Simulation summary

At the r2SCANh level, Cs₂LiSbCl₆ (space group Fm3̄m, no. 225) shows a theoretical band gap Eg of 3.83 eV.
According to DFT-r2SCAN, CaRh₂O₆ (space group P3̄1m, no. 162) has a mean atomic volume of 12.7 Å^3/atom.